Compound, Space group, System, Theory, Remark, Result
AgSn2Se3, P-3m1, -, r2SCAN+rVV10, -, width of the clear window above the lowest plasmon 0.00 eV; width of the hyperbolic range of photon energy 0.00 eV; chroma C* 7; lightness L* 73; redness a* 6; yellowness b* -2
Sr6CdHf(BO3)6, R-3, -, HSE06 hybrid DFT, -, calculated least direct gap 5.92 eV; density 4.76 g/cm³; energy above competing phases 1 meV/atom
defect chalcopyrite CdAl2Te4, I-4, -, HSEsol, -, volume 31.7 Å³ per atom
CaMg4Ir, Pmma, (201) surface plane, r2SCAN meta-GGA, -, work function 3.29 eV
HgBeTe2, I-42d, -, DD-r2SCANH with spin-orbit coupling, -, calculated band gap 1.65 eV
Na2InTi(PO4)3, Cc, -, r2SCAN meta-GGA, -, volume 12.8 Å³ per atom
CrPd2Cu, P4/mmm, (100) surface plane, r2SCAN meta-GGA, -, surface energy 1.71 J/m²
ZnAl4, R-3m, -, r2SCAN meta-GGA, -, "spin polarisation of the current, negative for the minority spin 0.00 %; lowest plasma frequency of any direction 10.49 eV; highest plasma frequency of any direction 10.68 eV; resistivity times mean free path 6.4 10⁻¹⁶ Ω m²; resistivity times mean free path, along the best axis 6.3 10⁻¹⁶ Ω m²; resistivity times mean free path, along the worst axis 6.7 10⁻¹⁶ Ω m²"
ordered Bi2Se2.5S0.5, C2/m, -, r2SCAN+rVV10, -, volume 29.7 Å³ per atom
SrIn2P2, P63/mmc, -, HSE06 hybrid DFT, -, calculated least direct gap 1.02 eV; calculated band gap with spin-orbit coupling 1.02 eV
Ag2MgGeSe4, I-4, -, r2SCAN+rVV10, -, magnetic moment 0.00 μB per atom
Bi2TiO5, Cmc21, -, "r2SCAN, without spin-orbit coupling, over all directions", -, electron effective mass 0.59 electron masses
Rh3Bi2S2, C2/m, -, r2SCAN meta-GGA, -, bulk modulus 70 GPa
Al2SnTe, I-42d, -, "AMSET without the carriers' screening of phonons (r2SCAN's bands fitted to HSE06's, with spin-orbit coupling)", -, mobility of holes at 900 K by AMSET 43 cm²/(V s); peak power factor with holes at 900 K by AMSET 44.3 μW/(cm K²); Seebeck coefficient with 10¹⁹ holes per cm³ at 900 K by AMSET 465 μV/K; peak figure of merit with holes at 900 K for an assumed lattice 1.76; mobility of holes at 900 K by AMSET along the second-best axis 42 cm²/(V s); rate at which polar phonons scatter holes in the pure crystal at 900 K 54.1 per ps
Ho2O2Se, P-3m1, -, HSE06+D3, -, density 8.96 g/cm³; energy above competing phases -105 meV/atom
PbGa2O4, Ama2, -, r2SCAN meta-GGA, -, lattice thermal conductivity along a at 300 K by the Boltzmann equation in r2SCAN 1.16 W/(m K); lattice thermal conductivity along b at 300 K by the Boltzmann equation in r2SCAN 1.32 W/(m K); lattice thermal conductivity along c at 300 K by the Boltzmann equation in r2SCAN 1.14 W/(m K); free path beyond which half of the heat is carried at 300 K by the Boltzmann equation in r2SCAN 3.1 nm; mean lattice thermal conductivity with one isotope of each element at 300 K by the Boltzmann equation in r2SCAN 1.21 W/(m K); share of the heat-carrying phonons' scattering that is by four-phonon collisions at 300 K by the Boltzmann equation in r2SCAN 29.5 %
Mg3InN, Pm-3m, (111) surface, r2SCAN meta-GGA, -, surface energy 1.03 J/m²
UIrSi, Pnma, -, r2SCAN meta-GGA, -, volume 18.3 Å³ per atom
1T-vanadium diselenide, -, -, r2SCAN+rVV10, the magnetic order is undecided, magnetic moment 0.36 μB per atom
InSb3Se6, R3m, -, HSE06+D3, -, "highest vibration at Γ, without the longitudinal shift, in HSE06 223 cm⁻¹; share of the strongest infrared line in the strength of all, in HSE06 66 %; strength of the strongest infrared line in HSE06 4860 km/mol per formula unit; strength per volume of all the infrared lines in HSE06 28.99 km/mol per Å³; frequency of the strongest infrared line in HSE06 77 cm⁻¹"
Ba4Sn2Bi5, P2/m, -, r2SCAN meta-GGA, -, magnetic moment 0.00 μB per atom
Y3GeS2, P-3m1, -, r2SCAN meta-GGA, -, magnetic moment 0.00 μB per atom
Ca2CdN2, I4/mmm, -, r2SCAN+rVV10, -, shear modulus 48 GPa; Young's modulus 121 GPa
Mg2Pd2Ga, Immm, -, r2SCAN meta-GGA, -, calculated band gap 0.00 eV